## AgF2 in I4/mcm
r²SCAN+SOC results
valence spin splitting: 0.00 meV
valence spin splitting coefficient α: 0.00 eV Å
conduction spin splitting: 0.00 meV
conduction spin splitting coefficient α: 0.00 eV Å

## Al2Tl2Sb2O7 in P-3m1
r²SCAN+SOC results
valence spin splitting: 0.00 meV
valence spin splitting coefficient α: 0.00 eV Å
conduction spin splitting: 0.00 meV
conduction spin splitting coefficient α: 0.00 eV Å